| compound | space group | system | method | remark | result |
|---|---|---|---|---|---|
| In-doped wurtzite AlN with In on 16.7% of cation sites | - | Al40In8N48 SQS (one configuration), (0001) film strained biaxially by -2%, homogeneous +P to -P or reverse switching through the layered hexagonal structure | GGA-PBEsol | the same calculation in r2SCAN+rVV10 missed its lab check; real films switch at far lower fields | intrinsic switching field from the maximum slope of the energy path, forward 49.5 MV/cm; E_c,int from the path's maximum slope, backward direction 49.5 MV/cm |
| gaseous SiCl2F2 | - | partial pressure 10 Pa in 100 Pa of N2 | unimolecular rate theory on ωB97M-V//PBE0-D3(BJ) | this method missed its lab check on main-group rates | log10 of an upper bound on the summed rates of all one-step unimolecular decomposition channels in s⁻¹ at 100 °C -50.8; log10 of an upper bound on the summed rates of all one-step unimolecular decomposition channels in s⁻¹ at 200 °C -36.7; log10 of an upper bound on the summed rates of all one-step unimolecular decomposition channels in s⁻¹ at 300 °C -27.7; log10 of an upper bound on the summed rates of all one-step unimolecular decomposition channels in s⁻¹ at 400 °C -21.4 |
| gaseous MgCp(SMe) | - | name: (cyclopentadienyl)(methanethiolato)magnesium | PBE0-D3(BJ)//ωB97X-D3(BJ) | not checked against measurements | VIE 8.05 eV; adiabatic ionisation potential (AIP) 7.93 eV; adiabatic electron affinity 0.35 eV; anion VDE 1.07 eV |
| SiO2 (amorphous, Si:OH = 6:1, model formula Si36O75H6) | - | one triplet O2 molecule, at one cell's bottleneck, in a ring of 7 Si and 7 O atoms, centred 2.12 Å from the nearest atom of the undisturbed glass, closest contact O to H 2.20 Å, at the transition state | r2SCAN+rVV10 | the glass is a bond-switching model; the search can miss sites where the gas takes an electron or reacts | sum of the net Bader charges of the molecule's atoms -0.06 e; proportion of the isolated molecule's spin that remains localised on it 0.98; molecular bond length 1.230 Å; Δr_max of the host atoms 0.39 Å; ΔE_strain of the amorphous host 0.35 eV |
| CH3CHCH2* → CH3CHCH* + H* on Ni(111) | - | - | rev-vdW-DF2 | not checked against measurements | ΔE_rxn (species adsorbed separately) -0.04 eV |
| clean tungsten (110) surface | - | reaction HfCp(NMe2)3 → Hf(C5H5)(NMe2)2* + NMe2* (HfCp(NMe2)3 = (cyclopentadienyl)tris(dimethylamido)hafnium) at a full inhibitor layer of butyl(dimethylamino)dimethylsilane (bound by SiMe2(nBu)(NMe2) → SiC8H20N* + ½ H2; 2.0 per nm²), less one molecule per cell,, surface cell area 1.48 nm², p = 10 Pa | transition-state theory on rev-vdW-DF2//r2SCAN+rVV10 | not checked against measurements; from a constrained structure, not a true saddle; other bonds change too; the top may be a constrained point on the way into the layer; with estimated vibrations | log10 of the net rate per site in s⁻¹ at 150 °C, for this reaction in the absence of competing ones -7.6; log10 of the net rate per site in s⁻¹ at 250 °C, for this reaction in the absence of competing ones -7.5; log10 of the net rate per site in s⁻¹ at 350 °C, for this reaction in the absence of competing ones -7.4 |
| a-InGaZnO4 (cooling rate 270 K/ps) | - | H atom (neighbours Zn at 1.62 Å (which has 3 O), In at 1.77 Å (5 O); nearest O at 2.37 and 2.52 Å) at interstitial H (charge -1; as H on metal; nearest metals Zn at 1.6 Å, In at 1.8 Å, Ga at 2.5 Å, Zn at 3.0 Å and In at 3.2 Å) | HSE06 on r2SCAN geometries | such values missed their lab check, which had only other elements; a learned potential made the glass; usually not the lowest form at this charge | ²H quadrupole coupling constant C_Q 0.096 MHz; quadrupolar asymmetry parameter η_Q 0.17 |
| cubic In2O3 | - | Al-for-In substitution (AlIn), In site with S6 symmetry, neutral charge state, defect concentration 1 × 10²⁰ cm⁻³ | r2SCAN + T-matrix and Boltzmann transport | this method missed its lab check | average phonon-defect scattering rate at 0.5 THz due to force-constant changes only 0.0049 ns⁻¹; average phonon-defect scattering rate at 1 THz due to force-constant changes only 0.071 ns⁻¹; average phonon-defect scattering rate at 1.5 THz due to force-constant changes only 0.38 ns⁻¹; average phonon-defect scattering rate at 2 THz due to force-constant changes only 1.4 ns⁻¹; average phonon-defect scattering rate at 3 THz due to force-constant changes only 15 ns⁻¹; average phonon-defect scattering rate at 4 THz due to force-constant changes only 15 ns⁻¹ |
| bare NiAl (110) substrate | - | surface Al atom (bonded to 6 Ni and 3 Al, and to N of the adsorbate; 0.2 Å above the adsorbate-free surface's top heavy atom) beside intact adsorbed SiH3(NMe2), surface concentration Γ = 1.08 nm⁻² | RPBE ΔSCF on r2SCAN+rVV10 geometries | its lab check passed, but had no case like this; its calibration, in a metal, may not carry over | Fermi-referenced Al 2p3/2 XPS binding energy calibrated to a single measured peak 72.89 eV |
| HCOO adsorbed on the Mo(111) surface | - | - | rev-vdW-DF2 | this method missed its lab check | ΔE_f (vs. H2O(g), CH4(g), H2(g)) -0.25 eV |
| diamond (C) | - | C-C pair (C_i–C_i), charge +1, spin 1/2, about C2h symmetry, nucleus: C with 4 C at 1.48 to 1.55 Å, 2.43 Å from the atom with the most spin, mean of 4 alike | DD-PBE0 on HSE06 geometries | - | isotropic ¹³C hyperfine coupling constant 6.49 MHz; ¹³C anisotropic hyperfine parameter b (A∥ = a + 2b) 1.55 MHz; spin-up minus spin-down electron count in the atom's Voronoi cell 0.009 electrons |
| rearranged form of amorphous SiO2 with F | - | one impact of a neutral 5 eV H atom, incident along the normal, on a line that passes 0.56 Å from F 1.4 Å below the top and 0.92 Å from Si 2.3 Å below the top, slab at 0 K, at the moment of the greatest force on the projectile | r2SCAN+rVV10 on r2SCAN geometries | not checked against measurements; one trajectory, not a mean; a learned potential made the glass | potential energy relative to the slab at rest and the projectile at infinity 3.64 eV |
| reaction HF* + O* → OH* + F* on Rh(111) | - | - | harmonic transition-state theory on r2SCAN+rVV10//rev-vdW-DF2 | the same calculation in rev-vdW-DF2 missed its lab check on barriers; a lower minimum lies just before the saddle; the slab's lower magnetic state isn't used | log₁₀(k_1/s⁻¹), forward step, per site with θ = 1 for each adsorbed reactant, T = 200 °C 12.3; log₁₀(k_1/s⁻¹), forward step, per site with θ = 1 for each adsorbed reactant, T = 300 °C 12.0; log₁₀(k_1/s⁻¹), forward step, per site with θ = 1 for each adsorbed reactant, T = 400 °C 11.8 |
| ordered Ge0.25Si0.75 | #115 | Br-for-Ge substitution (BrGe), chemically ordered alloy | r2SCAN with HSE06 band edges | this method missed its lab check | maximum stable charge state 1 e; lowest stable charge state q 0.00 e |
| the reaction CH3NH* → CH3* + NH* on Si-terminated C54-TiSi2(111) | - | - | r2SCAN+rVV10//rev-vdW-DF2 | not checked against measurements | ΔE_rxn (species adsorbed separately) -0.31 eV |
| AlMe3 adsorbed on GaAs(100)-(2×2), ending in As-S pairs | - | molecular adsorption, coverage 0.78 nm⁻² | RPBE-D3//r2SCAN+rVV10 | not checked against measurements; counts from the monomer, though the vapour can be largely dimers; at best metastable, as a reacted form is lower in r2SCAN+rVV10 | adsorption energy, defined as E(adsorbate/surface) − E(surface) − E(free adsorbate) -0.88 eV |